| Crystal | Space group | System | Method | Result | experimental value |
|---|---|---|---|---|---|
| CoFe3 | Cmmm | +3% [010] uniaxial strain | DFT-PBE | density of states within about 0.2 eV of the Fermi level 0.692 states/eV per atom; mean Fermi velocity 3.593 10⁵ m/s; spin polarisation near the Fermi level -26.75 %; largest spin moment on one atom 2.553 μB; energy relative to the unstrained cell 7.032 meV/atom; uniaxial stress, positive in tension 6.710 GPa | - |
| Hf2Ag | I4/mmm | at 1.5 GPa | rev-vdW-DF2 | density of states within about 0.2 eV of the Fermi level 0.413 states/eV per atom; mean Fermi velocity 4.624 10⁵ m/s | - |
| InS | F-43m | pressure: 1.5 GPa | r²SCAN+rVV10 | density of states within about 0.2 eV of the Fermi level 0.591 states/eV per atom; mean Fermi velocity 4.605 10⁵ m/s | - |
| ilmenite FeTiO3 | - | - | DFT-PBEsol | density of states within about 0.2 eV of the Fermi level 0.406 states/eV per atom; spin polarisation near the Fermi level -100 %; largest spin moment on one atom 3.542 μB | ordered moment = 4 μB (ilmenite, for Fe) |